Within transition-state theory on HSE06-D3(BJ)//r2SCAN+rVV10, the reaction O-H* + Ru(dmbd)(CO)3 → O-Ru(CO)3(dmbd·H)* (Ru(dmbd)(CO)3 = tricarbonyl(2,3-dimethylbutadiene)ruthenium) at a full inhibitor layer of acetic acid (bound by AcOH + OH* → C2H3O2* + H2O; 0.7 per nm²) on methylated amorphous SiO2 (a model of SiOCH), with 2.8 Si-CH3 and 1.4 OH per nm² (1.45 nm² cell, gas at 10 Pa) (remark: not checked against measurements; an unconfirmed saddle; one patch of a glass that a learned potential made; the slab may have a lower form; with estimated vibrations) is found to have a log10 k$_{fwd}$ (k$_{fwd}$ in s⁻¹, adsorbed reactant) at 250 °C of -11.6.